{"compound": "Zr₃SiO₈", "space_group": "I4̄2m, tetragonal", "system": "chlorine at an interstitial site (Clᵢ)", "method": "r2SCAN", "remark": "with one O atom pushed out of its site", "partial atomic volume of a single added Cl atom [Å3]": 19.9}
{"compound": "low-pressure magnesium boron nitride", "system": "chlorine at an interstitial site (Clᵢ)", "method": "r2SCAN", "partial atomic volume of a single added Cl atom [Å3]": 10.3, "ΔM_tot of the cell on adding one Cl atom [μB]": 0.99}
{"compound": "Ti₃ZnN", "space_group": "Cmcm, orthorhombic", "system": "chlorine at an interstitial site (Clᵢ)", "method": "r2SCAN", "remark": "with one N atom pushed out of its site", "partial atomic volume of a single added Cl atom [Å3]": 18.1}
{"compound": "Sc₅TiN₆", "space_group": "C2/m, monoclinic", "system": "chlorine at an interstitial site (Clᵢ)", "method": "r2SCAN", "partial atomic volume of a single added Cl atom [Å3]": 22.8, "ΔM_tot of the cell on adding one Cl atom [μB]": 0.00}
{"compound": "Mo3Zn3N", "space_group": "Fd-3m", "system": "interstitial Cl", "method": "r2SCAN", "remark": "with one N atom pushed out of its site", "partial atomic volume of a single added Cl atom [Å3]": 21.6}
{"compound": "MoPt3Si4", "space_group": "Pnma", "system": "interstitial Cl", "method": "r2SCAN", "partial atomic volume of a single added Cl atom [Å3]": 34.2, "ΔM_tot of the cell on adding one Cl atom [μB]": 0.00}
{"compound": "V₃Ga₂C", "space_group": "P4₁32, cubic", "system": "chlorine at an interstitial site (Clᵢ)", "method": "r2SCAN", "remark": "with one C atom pushed out of its site", "partial atomic volume of a single added Cl atom [Å3]": 23.0}
{"compound": "Cu₇Si", "space_group": "Fm3̄m, cubic", "system": "chlorine at an interstitial site (Clᵢ)", "method": "r2SCAN", "remark": "with one Cu atom pushed out of its site", "partial atomic volume of a single added Cl atom [Å3]": 30.1}
{"compound": "Pt₃Sn₂Sb₄", "space_group": "Pm, monoclinic", "system": "chlorine at an interstitial site (Clᵢ)", "method": "r2SCAN", "partial atomic volume of a single added Cl atom [Å3]": 23.1, "ΔM_tot of the cell on adding one Cl atom [μB]": 0.00}
{"compound": "MnP-type nickel monosilicide", "space_group": "Pnma, orthorhombic", "system": "chlorine at an interstitial site (Clᵢ)", "method": "r2SCAN", "partial atomic volume of a single added Cl atom [Å3]": 29.6, "ΔM_tot of the cell on adding one Cl atom [μB]": 0.00}
{"compound": "Ta3SiC2", "space_group": "P63/mmc", "system": "interstitial Cl", "method": "r2SCAN", "partial atomic volume of a single added Cl atom [Å3]": 19.4, "ΔM_tot of the cell on adding one Cl atom [μB]": 0.00}
{"compound": "La₂MgNbO₆", "space_group": "P2₁/c, monoclinic", "system": "chlorine at an interstitial site (Clᵢ)", "method": "r2SCAN", "remark": "with one O atom pushed out of its site", "partial atomic volume of a single added Cl atom [Å3]": 20.9}
{"compound": "Hf2TiN3", "space_group": "I4/mmm", "system": "interstitial Cl", "method": "r2SCAN", "partial atomic volume of a single added Cl atom [Å3]": 22.0, "ΔM_tot of the cell on adding one Cl atom [μB]": 0.00}
{"compound": "alpha-niobium dioxide", "system": "chlorine at an interstitial site (Clᵢ)", "method": "r2SCAN", "partial atomic volume of a single added Cl atom [Å3]": 8.6, "ΔM_tot of the cell on adding one Cl atom [μB]": 1}
{"compound": "B1 indium arsenide", "system": "chlorine at an interstitial site (Clᵢ)", "method": "r2SCAN", "remark": "with one As atom pushed out of its site", "partial atomic volume of a single added Cl atom [Å3]": 46.6}
{"compound": "Al7C3N3", "space_group": "P63mc", "system": "interstitial Cl", "method": "r2SCAN", "partial atomic volume of a single added Cl atom [Å3]": 12.9, "ΔM_tot of the cell on adding one Cl atom [μB]": 0.00}